Calculated properties

1. indium zirconium tin fluoride In$_{2}$ZrSnF$_{10}$ (space group C2/m, #12): GGA-PBEsol mean distance d$_{avg}$ of the 6 nearest atoms from the Sn site 1.994 angstrom
2. HfSnS$_{3}$Se (space group Pm, #6): r2SCAN+D3(BJ) mean distance d$_{avg}$ of the 6 nearest atoms from the Sn site 2.597 angstrom
3. tin chromium telluride Sn$_{2}$CrTe$_{6}$ (space group C2/m, #12): r2SCAN+rVV10 mean distance d$_{avg}$ of the 6 nearest atoms from the Sn site 2.976 angstrom